Within DFT (PBEsol), monoclinic Ba2C2Br in C2/c is found to have an average volume per atom of 26.8 Å^3/atom.
Within OFR2, tetragonal Co2Pt3Ni in P4/mmm is found to have a near-Fermi-level density of states (DOS, window half-width ≈ 0.4 eV) of 1.149 states/eV per atom, a spin polarisation near the Fermi level of -43.93 % and a highest spin moment of any atom of 1.933 μB.
Within r2SCAN meta-GGA, the neutral indium self-interstitial (In_{i}) in tetragonal Mg12PtIn3 in P4/mmm (32-atom cell) is found to have a maximum host-atom displacement of 2.534 Å.
A (010)-oriented surface of orthorhombic K2AuCoO4 in Amm2 (6.6 Å film) was studied in DFT (PBEsol), where its highest spin moment of any atom equals 1.526 μB.
Within HSE06 hybrid DFT, a germanium atom occupying a silicon lattice site (Ge_{Si}) in tetragonal ordered MgSn0.5Si0.5N2 in I-42m (1 in 5) is found to have a computed largest E_g near the Fermi energy of 2.634 eV and a computed HOMO-LUMO gap of 2.634 eV.
Within HSEsol, monoclinic ordered Cs0.5Rb0.5TlI2 in P2/m is found to have a computed largest E_g near the Fermi energy of 3.569 eV and a computed HOMO-LUMO gap of 3.569 eV.
Within WC, tetragonal CaCrNiAs2 in I-4m2 is found to have a near-Fermi-level density of states (DOS, window half-width ≈ 0.4 eV) of 0.539 states/eV per atom, a spin polarisation near the Fermi level of 46.20 % and a highest spin moment of any atom of 2.476 μB.
hexagonal ordered Hf0.5Zr0.5Sb0.5As0.5 in P-6m2 was studied in rev-vdW-DF2, where its near-Fermi-level density of states (DOS, window half-width ≈ 0.2 eV) equals 0.269 states/eV per atom.
Within HSE06 hybrid DFT, a (11-20)-oriented surface of trigonal CaAu2AgAl2 in P-3m1 (4.4 Å film) is found to have a work function Φ of 3.96 eV.
monoclinic ordered BeZnTe0.5Se1.5 in Pm was studied in PET-MAD-S 1.6+D3(BJ) (machine-learned potential), where its polycrystalline transverse sound velocity equals 2.684 km s⁻¹ and its θ_D from the mean sound velocity equals 322.9 K.
Within GAM, orthorhombic ZrNbTa2SiGe in Imm2 is found to have a computed VBM–CBM gap of 0.00 eV.
The neutral aluminum self-interstitial (Al_{i}) in orthorhombic SrPtCuAl5 in Imm2 (32-atom cell, from the pure elements) was studied in r2SCAN meta-GGA, where its formation energy equals 2.12 eV.
A neutral vacancy on the palladium sublattice (V_{Pd}) in orthorhombic TiPtPd in Pnma (24-atom cell) was studied in DFT (PBEsol), where its near-Fermi-level density of states (DOS, window half-width ≈ 0.4 eV) equals 0.680 states/eV per atom.
Within B3LYP, orthorhombic LaHI2 in Cmcm is found to have a computed VBM–CBM gap of 4.58 eV.
An aluminum atom occupying a zinc lattice site (Al_{Zn}) (site 1 of 2) in orthorhombic Mg3CdZn2O6 in Pmm2 (1 in 8) was studied in DFT (PBEsol), where its ΔE_sub equals -3.31 eV.
EuMoO4 in C2/c was studied in DFT (PBEsol), where its highest spin moment of any atom equals 6.540 μB.
A (11-20)-oriented surface of trigonal VWAl in P3m1 (4.3 Å film) was studied in MS0, where its near-Fermi-level density of states (DOS, window half-width ≈ 0.2 eV) equals 0.936 states/eV per atom.
Zn substituting for Pt (site 2 of 2) in Pt3Si in Pnma (1 in 24) was studied in MACE-MPA-0 (machine-learned potential), where its ΔE_sub equals 0.13 eV.
Within DFT (PBEsol), RuFeIr4 in Pmmm is found to have a net spin moment of 0.31 Bohr magnetons per atom.
A neutral vacancy on the lead sublattice (V_{Pb}) in triclinic MgPb2SnSe4 in P-1 (32-atom cell, from the pure elements) was studied in PET-OMat-S (machine-learned potential), where its formation energy equals 1.14 eV.
A (11-20)-oriented surface of hexagonal Be2Hf in P6/mmm (9.4 Å film) was studied in SCAN+rVV10, where its work function Φ equals 4.42 eV.
tetragonal SrVAlS4 in P4/nbm was studied in HSE06 hybrid DFT, where its C44 equals 13.76 GPa, its highest spin moment of any atom equals 1.817 μB, its polycrystalline Poisson's ratio ν (Hill average) equals 0.280, its longitudinal acoustic velocity (polycrystalline average) equals 4.578 km s⁻¹, its polycrystalline transverse sound velocity equals 2.532 km s⁻¹ and its θ_D from the mean sound velocity equals 290.2 K.
A selenium atom occupying a nitrogen lattice site (Se_{N}) in orthorhombic CN in Pnnm (1 in 32) was studied in r2SCAN+D3(BJ) (remark: doubtful: it includes the strain energy of another functional's geometry), where its ΔE_sub equals 9.24 eV.
The (110) surface of AgInHfS3 in Cmcm (3.5 Å film) was studied in DFT (PBEsol), where its work function Φ equals 4.50 eV.